a dielectric-dependent hybrid + spin-orbit coupling gives the junction between K$_x$Ag$_{1-x}$NbO$_3$ (x = 0.5) and LaAlO$_3$ grown on NdGaO$_3$(001) a band offset VBM(first layer) − VBM(second layer) of 0.613 eV, a theoretical band gap of the first layer of 2.43 eV and a theoretical band gap of the second layer of 5.44 eV.